When the (001) surface plane of nickel monosilicide (NiSi) (space group Pnma) (outer planes as cut: Ni/Si/Si/Ni at depths of 0.0/0.6/1.5/2.1 Å, axes: 5.2 × 3.4 × 5.6 Å) is calculated with RPBE//rev-vdW-DF2 (remark: not checked against measurements), the work function is 4.23 eV. As measured, NiSi (Pnma) has a work function of 4.84 eV.
We ran HSE06 on a substitutional F impurity at the C site in 3C-carborundum (q = +3) and found that its distance from F to Si (the nearest Si) is 1.94 Å and its distance from F to Si (the 2nd to 4th nearest Si) is 2.25 Å.
When Y5Si3H (space group P63/mcm) (r²SCAN geometry) is calculated with LAK + Boltzmann transport with a constant relaxation time (remark: the same calculation in r2SCAN missed its lab check on Hall coefficients for a constant mean free path; a lower, magnetic state may exist; the mean Hall coefficient's sign depends on the scattering that is assumed; so anisotropic that a polycrystal's value can lie far from the mean), the ordinary weak-field Hall coefficient at 295 K (negative if electron-like) (field along a) is -13.3 ×10⁻¹⁰ m³/C, the ordinary weak-field Hall coefficient at 295 K (negative if electron-like) (field along c) is 24.9 ×10⁻¹⁰ m³/C and the ordinary weak-field Hall coefficient at 295 K (negative if electron-like) (averaged over directions) is -0.604 ×10⁻¹⁰ m³/C.
We ran transition-state theory with Eckart tunneling on PW6B95-D3(BJ)//ωB97X-D3(BJ) on the gas-phase reaction HfCpCl3 + SiH3NHSiH3 → Hf(N(SiH3)2)CpCl2 + HCl (second reactant: a molecular model of an imide bridge; surface modeled: silicon nitride) (remark: not checked against measurements) and found that its log10 of the rate constant in cm³ molecule⁻¹ s⁻¹ (100 °C, high-pressure limit) is -26.3, its log10 of the rate constant in cm³ molecule⁻¹ s⁻¹ (200 °C, high-pressure limit) is -24.3, its log10 of the rate constant in cm³ molecule⁻¹ s⁻¹ (300 °C, high-pressure limit) is -22.9 and its log10 of the rate constant in cm³ molecule⁻¹ s⁻¹ (400 °C, high-pressure limit) is -21.9.
When Si(NCO)4 adsorbed on clean molybdenum (110) surface (1.12 nm² supercell) is calculated with optB88-vdW//r2SCAN+rVV10 (remark: not checked against measurements), the molecular adsorption energy (negative if bound) is -4.41 eV.
We ran PBEsol + dilute-defect thermodynamics with r2SCAN vibrations on Si vacancy in OsSi (space group Pm-3m) (remark: the same calculation in r2SCAN missed its lab check on diffusion in compounds; uses lower magnetic states in which it wasn't relaxed) and found that its log10 of the equilibrium concentration per lattice site at 400 °C (stoichiometric crystal) is -8.8, its log10 of the equilibrium concentration per lattice site at 400 °C (0.2 at.% excess Os) is -2.4 and its log10 of the equilibrium concentration per lattice site at 400 °C (0.2 at.% excess Si) is -15.1.
We ran r2SCAN + T-matrix and Boltzmann transport on a substitutional Cl impurity at the As site in cubic boron monoarsenide (charge q = 0, 2S = 2, n_def = 1×10²⁰ cm⁻³) (remark: this method missed its lab check; leaves out scattering by the defect's spin or reorientation) and found that its mean phonon-defect scattering rate from the force-constant change alone (1.5 THz) is 0.72 ns⁻¹, its mean phonon-defect scattering rate from the force-constant change alone (2 THz) is 3.0 ns⁻¹, its mean phonon-defect scattering rate from the force-constant change alone (3 THz) is 51 ns⁻¹, its mean phonon-defect scattering rate from the force-constant change alone (4 THz) is 110 ns⁻¹, its mean phonon-defect scattering rate from the force-constant change alone (6 THz) is 60 ns⁻¹ and its mean phonon-defect scattering rate from the force-constant change alone (8 THz) is 66 ns⁻¹.
When the etch step (*CH2)2(*O)SiF + HF(g) + HF(g) → (*CH2)(*O)SiF2 + *CH3 + HF(g) (HF breaking the Si-C back bond, with a second HF as the proton's relay; CH2 in place of two of the site's O neighbours) on α-cristobalite SiO2(101) with 4.9 single silanols per nm² (1.63 nm² cell) is calculated with transition-state theory on HSE06-D3(BJ)//r2SCAN+rVV10 (remark: r2SCAN+rVV10 missed its lab check on barriers), the log10 of the rate constant of crossing the barrier in s⁻¹ (from the adsorbed state, 25 °C) is -31.3, the log10 of the rate constant of crossing the barrier in s⁻¹ (from the adsorbed state, 250 °C) is -12.6 and the log10 of the rate constant of crossing the barrier in s⁻¹ (from the adsorbed state, 600 °C) is -2.7.
We ran transition-state theory on r2SCAN+rVV10 on dichlorobis(cyclopentadienyl)hafnium adsorbed on a full inhibitor layer of acetylacetone (enol) (bound by Hacac + NH2* → C5H7O2* + NH3; 3.4 per nm²), less one molecule per cell, on a-Si3N4 with an areal density of 4.3 per nm² for NH2 and 4.3 per nm² for NH (1.16 nm² supercell) (remark: not checked against measurements; one patch of a glass that a learned potential made; the slab has a lower form; with estimated vibrations) and found that its Arrhenius activation energy of molecular desorption (250 °C) is 0.85 eV, its log10 of the prefactor of molecular desorption in s⁻¹ (250 °C) is 17.6, its log10 of the rate constant of molecular desorption in s⁻¹ (150 °C) is 7.5, its log10 of the rate constant of molecular desorption in s⁻¹ (250 °C) is 9.5 and its log10 of the rate constant of molecular desorption in s⁻¹ (350 °C) is 10.8.
We ran transition-state theory on optB88-vdW//r2SCAN+rVV10 on MoCl5 adsorbed on a full inhibitor layer of butanethiol (bound by BuSH + OH* → C4H9S* + H2O; 4.1 per nm²) on amorphous MoO3 with 4.1 × 10¹⁴ OH/cm² (model of Mo native oxide) (1.46 nm² slab cell, gas phase at 10 Pa) (remark: not checked against measurements; one patch of a glass that a learned potential made; with estimated vibrations) and found that its log10 of the equilibrium fractional coverage by the intact molecule, ignoring reactions (400 °C) is -6.3.
When gaseous HCl (name: hydrogen chloride) is calculated with binary-encounter-Bethe (BEB) theory on Hartree-Fock orbitals with an ωB97M-V threshold (remark: not checked against measurements), the peak total electron-impact ionization cross section is 3.73 Å² and the electron energy at the peak of the ionization cross section is 70 eV.
When an O atom (bonded to 1 In and 4 Zn at 2.00 to 2.34 Å) in amorphous In-Zn oxide (In:Zn = 1:3) (defect-free, quenched sample 2) is calculated with HSE06 on r2SCAN geometries (remark: such values missed their lab check; a learned potential made the glass), the quadrupole coupling C_Q of ¹⁷O is 2.41 MHz.
When interstitial H near the a-HfO2/a-InGa3Zn2O8 interface (3.4 Å inside a-HfO2 from interface 2, coordinated by 1 O (q = +1) or 2 Hf (q = -1)) is calculated with HISS (remark: one site in one model; a metastable level in HSE06; the same calculation in HSE06 missed its lab check), the transition level above valence band of amorphous InGa3Zn2O8 (0/-1) is 2.57 eV.
When gaseous Mo(O)Me⁻ (triplet, anion of: methyloxomolybdenum) is calculated with ωB97M-V//ωB97X-D3(BJ) (remark: a ground state's spin is unsure), the electronic energy of the quintet relative to the triplet is 0.10 eV.
When a Ru interstitial in monoclinic hafnium(IV) oxide (space group P21/c) (M_tot = 0 μ_B at q = 0, M_tot = 1 μ_B at q = -1, metastable state at q = -1) is calculated with HISS (remark: one charge is never the lowest (negative U); such barriers missed their lab check, and real ones can be far lower), the classical capture barrier from the configuration-coordinate curves (electron capture at charge 0) is 0.03 eV and the Marcus capture barrier (electron capture at charge 0) is 0.03 eV.
When perovskite-structured CaHfO3 ((111) layer biaxially strained by 0%, P21/c space group, pseudocubic axes a, b, c sorted from shortest to longest) is calculated with PBEsol (remark: the same calculation in PBEsol on the r2SCAN+rVV10 structure missed its lab check), the optical permittivity along a is 4.38, the optical permittivity along b is 4.46 and the optical permittivity along c is 4.46.